DFT results

wurtzite AlN (P63mc), O on N's site next to Zr on Al's site, charge +1, spin 1/2, about Cs symmetry, nucleus: N with 4 Al at 1.90 to 2.00 Å and 1 Zr at 2.69 Å, 2.69 Å from the atom with the most spin by HSE06 → ¹⁴N isotropic hyperfine coupling constant 2.76 MHz, ¹⁴N anisotropic hyperfine constant b (A∥ = a + 2b) 0.89 MHz, ¹⁴N nuclear quadrupole coupling constant 0.77 MHz, EFG asymmetry parameter η 0.03, site spin magnetisation (Voronoi-cell integration) 0.025 electrons, Ns↑ − Ns↓ in the atom's PAW sphere 0.001 electrons